Computed values

Compound & Functional & Minimum Co-Co bond length between adsorbate and surface [Å] & Shortest interfacial Co–Al bond, adsorbate Co to surface Al [Å] & d(Co–C) in the adsorbate [Å] & d(C–C) in the adsorbate [Å] \\
\hline
CoCp adsorbed on Al/Co-terminated CoAl(110) & rev-vdW-DF2 & 2.27 & 2.55 & 2.11 & 1.43 \\